Task: estimate the r2SCAN result for Mn at the Σ7 (321)[1̄11] symmetric tilt grain boundary in bcc Mo (substituting for Mo 1.8 Å from the boundary plane, one solute atom per 0.93 nm²) (remark: this method missed its lab check).
Answer: E_seg relative to a substitutional site in bulk Mo (negative if bound) -0.36 eV